First-principles data

| compound | space group | functional | remark | E_mix (ref. Ti3MoGa2 and Hf3MoGa2, both Cmmm) [meV per atom] |
|---|---|---|---|---|
| ordered Hf0.5Ti2.5MoGa2 | C2/m | optB88-vdW | doubtful: it includes the strain energy of another functional's geometry | 28.91 |